[evGW0@r²SCAN] Ga2SiO5 (Cmcm, No. 63), nickel substitutional on gallium (Ni(Ga)), 25% Ni: calculated energy of the lowest unoccupied state relative to the highest occupied state = 2.111 eV
[PBEsol] ordered Ge0.75Si0.25 (P21/m, No. 11), under +2% of biaxial strain in the (001) plane ({10-10} on the underlying hexagonal axes): calculated energy of the lowest unoccupied state relative to the highest occupied state = 0.000 eV
[OFR2] As (P-3m1, No. 164), neutral arsenic self-interstitial (As(i)), 36-atom cell: calculated energy of the lowest unoccupied state relative to the highest occupied state = 0.000 eV
[HSE06] CuBC4N4 (P-43m, No. 215), vanadium substitutional on copper, 1 in 4 (remark: doubtful: the cell's symmetry or starting geometry may have kept it from a lower structure): calculated energy of the lowest unoccupied state relative to the highest occupied state = 0.513 eV
[HSE06+D3(BJ)] SbSe (C2/m): calculated energy of the lowest unoccupied state relative to the highest occupied state = 0.000 eV
[PBEsol] Li2MgMnF6 (R3, No. 146), cadmium substitutional on lithium (Cd(Li)) (site 1 of 2), 1 in 8: calculated energy of the lowest unoccupied state relative to the highest occupied state = 0.112 eV
[r²SCAN+rVV10] Al2NP (Cm, No. 8), silicon substitutional on phosphorus (Si(P)) (site 1 of 2), 1 in 8: calculated energy of the lowest unoccupied state relative to the highest occupied state = 0.000 eV
[HSE06] SrMoF6 (P312, No. 149): calculated energy of the lowest unoccupied state relative to the highest occupied state = 2.277 eV, largest local spin magnetic moment μ_spin = 1.288 μ_B
[r²SCAN+rVV10] 2H-AgAlO2, tungsten substitutional on silver (W(Ag)), 1 in 8: calculated energy of the lowest unoccupied state relative to the highest occupied state = 0.000 eV
[vdW-DF3-opt1] SrTe2 (I4/mcm, No. 140), neutral lithium interstitial defect (Li(i)), 48-atom cell: calculated energy of the lowest unoccupied state relative to the highest occupied state = 0.000 eV
[PBEsol] In7P4As3 (P1, No. 1), antimony substitutional on phosphorus (Sb(P)) (site 4 of 4), 1 in 8: calculated energy of the lowest unoccupied state relative to the highest occupied state = 0.000 eV
[HSE06] wolframite-type ScTaO4, palladium substitutional on scandium (Pd(Sc)), 1 in 4: calculated energy of the lowest unoccupied state relative to the highest occupied state = 1.512 eV, net spin magnetisation per cell = 1 μ_B, largest local spin magnetic moment μ_spin = 0.644 μ_B
[r2SCAN] Ga4NAs2Sb (I-4, No. 82), phosphorus substitutional on nitrogen (P(N)), 1 in 4: calculated energy of the lowest unoccupied state relative to the highest occupied state = 0.000 eV
[SCAN+rVV10] In6NP3As2 (Pm, No. 6), tin substitutional on indium (Sn(In)) (site 2 of 6), 1 in 12: calculated energy of the lowest unoccupied state relative to the highest occupied state = 0.000 eV
[LDA] CoB2SnO6 (R-3): calculated energy of the lowest unoccupied state relative to the highest occupied state = 0.000 eV
[HSE06] beta-Ga2Se3 (Cc, No. 9), nickel substitutional on gallium (Ni(Ga)) (site 2 of 2), 1 in 12: calculated energy of the lowest unoccupied state relative to the highest occupied state = 0.556 eV, net spin magnetisation per cell = 3 μ_B, largest local spin magnetic moment μ_spin = 1.585 μ_B
[DD-r²SCANH] RbKPdBr4 (Pmmm, No. 47), neutral missing palladium atom (V(Pd)), 28-atom cell: calculated energy of the lowest unoccupied state relative to the highest occupied state = 3.449 eV, net spin magnetisation per cell = 2 μ_B, largest local spin magnetic moment μ_spin = 0.443 μ_B
[r2SCAN] TlCoBiCl6 (P312, No. 149), sulfur substitutional on chlorine (S(Cl)), 1 in 18: calculated energy of the lowest unoccupied state relative to the highest occupied state = 0.797 eV
[OFR2] Hf2ZrPd4Si4 (C2/m), neutral Pd interstitial, 33-atom cell: calculated energy of the lowest unoccupied state relative to the highest occupied state = 0.000 eV
[LDA] Ga7As4Sb3 (Cm), neutral Ga vacancy (site 3 of 7), 28-atom cell: calculated energy of the lowest unoccupied state relative to the highest occupied state = 0.000 eV
[r²SCAN+D3(BJ)] Cd2OS (P3m1): calculated energy of the lowest unoccupied state relative to the highest occupied state = 0.000 eV
[PBEsol] Ga3AlAs2Sb2 (Cmm2): calculated energy of the lowest unoccupied state relative to the highest occupied state = 0.084 eV
[SCAN] Ta3Nb2VAs3P3 (C2, No. 5), germanium substitutional on arsenic (Ge(As)) (next to 2 Nb and 4 Ta), 11.1% Ge: calculated energy of the lowest unoccupied state relative to the highest occupied state = 0.000 eV
[PBE0] Rb2PdCl3I (Amm2, No. 38), neutral missing chlorine atom (V(Cl)) (site 1 of 2), 28-atom cell: calculated energy of the lowest unoccupied state relative to the highest occupied state = 2.300 eV, net spin magnetisation per cell = 1 μ_B, largest local spin magnetic moment μ_spin = 0.665 μ_B